Computed values

crystal; system; method; remark; isotropic ²⁷Al hyperfine coupling a [MHz]; axial ²⁷Al hyperfine coupling b (A∥ = a + 2b) [MHz]
AlN; O–Ti defect pair (O(N)–Ti(Al)), charge -1, spin 3/2, about C1 symmetry, nucleus: Al with 3 N at 1.90 to 1.95 Å and 1 O at 1.91 Å, 2.85 Å from the atom with the most spin; HSE; the isotropic part lacks core polarization; 42.8; 5.68
corundum (Al2O3); Hf–Mg defect pair (Hf(Al)–Mg(Al)), charge +1, spin 1/2, about C1 symmetry, nucleus: Al with 6 O at 1.85 to 1.96 Å, 1.94 Å from the atom with the most spin; DD-PBE0 on HSE06 geometries; the isotropic part lacks core polarization; -14.0; 0.88